Ti5NbCo6 (Immm, no. 71), (0 1 0) facet, 9.7 Å thick film / N12 / vacuum work function: 3.96 eV
MgP4 (P-1), As substituting for P (4-fold site), 1 in 24 / MACE-MPA-0 (machine-learned potential) / energy of substitution: 0.25 eV
PtPd5As (P4/mmm, no. 123) / OFR2 / DOS within ~0.4 eV of EF: 0.823 states/eV per atom
Pt5Al (Cmmm), (010) surface, 11.7 Å film / r²SCAN (remark: doubtful) / DOS within ~0.2 eV of EF: 0.734 states/eV per atom
RbCrS2O8 (P-3, no. 147), Te incorporated on the S sublattice (TeS), 1-in-6 replacement / HSE / lattice parameter a: 4.909 Å / unit-cell parameter c: 8.659 Å / average distance from the dopant site to its 4 nearest neighbors: 1.801 Å / relative change in mean atomic volume: 4.546 %
LaPO4 (P21/c), neutral O vacancy (site 3 of 4), 24-atom cell / HSE / theoretical widest DOS gap near the Fermi level EF: 5.136 eV / theoretical E_LUMO − E_HOMO: 5.136 eV; vs experimental value: undoped LaPO4 (P21/c): band gap 8.7 eV
CaAuInGa (Cmc2_1, no. 36), (1 1 0) facet, 8.3 Å thick film / GGA-PBEsol / vacuum work function: 3.08 eV
K3Na2I5 (Immm), (010) surface, 13.7 Å film / GGA-PBEsol / electron affinity χ: 1.90 eV